The reaction 1/2 I2(g) → I(surface) on initially clean ZrN(100) after adsorption of 9.5 I atoms per nm² (0.84 nm² supercell) was studied in r2SCAN+rVV10 (remark: not checked against measurements), where its mean energy of reaction for building up this coverage from zero equals -1.54 eV and its avg. reaction energy, initial coverage 7.2 nm⁻², final coverage as stated equals 0.11 eV. Within RPBE//r2SCAN+rVV10, the reaction I(g) → I(surface) on initially clean InP(110) after adsorption of 4.1 I atoms per nm² (1.47 nm² supercell) (remark: r2SCAN+rVV10 missed its lab check on metals; a rebuilt layer, which a real surface needn't reach) is found to have a mean energy of reaction for building up this coverage from zero of -1.90 eV.